DFT results

a-InGaZnO4 model prepared by cooling at 270 K/ps, O atom (bonded to 2 In and 1 Ga at 1.83 to 2.23 Å), defect-free, melt-quenched sample 7
functional: LAK on r²SCAN geometries
remark: such values missed their lab check; a learned potential made the glass
quadrupole coupling C_Q of ¹⁷O: 4.52 MHz

amorphous SiO2 surface bearing 4.1 OH groups per nm², tricarbonyl(trimethylenemethane)ruthenium adsorbed, 1.45 nm² of surface per supercell
functional: r²SCAN+rVV10
remark: not checked against measurements; one patch of a glass that a learned potential made; the reference surface relaxed to a lower form; the slab has a lower form
molecular adsorption energy (negative if bound): -0.86 eV

m-HfO2 (-101) slab in vacuum (P21/c, 8 cation layers), 35 Å² surface cell, 4 H2O added to each of the top and bottom faces
functional: r²SCAN+rVV10
remark: not checked against measurements
mean bond length in cation layer 1 (counted from the surface, mean of both faces): 2.129 Å
mean bond length in cation layer 2 (counted from the surface, mean of both faces): 2.126 Å
mean bond length in cation layer 3 (counted from the surface, mean of both faces): 2.125 Å
mean bond length in cation layer 4 (counted from the surface, mean of both faces): 2.125 Å